Computed values

1. MgZnGe2Te6 (space group No. 6): revTPSS (remark: doubtful: it includes the strain energy of another functional's geometry) energy of mixing from MgGeTe3 and ZnGeTe3 in the Pm structure 0.624 meV/atom
2. Mg3ZnGe4Te12 (space group No. 6): DFT (PBEsol) (remark: doubtful: the cell and its end members may not have kept one structure) energy of mixing from MgGeTe3 and ZnGeTe3 in the Pm structure 2.921 meV/atom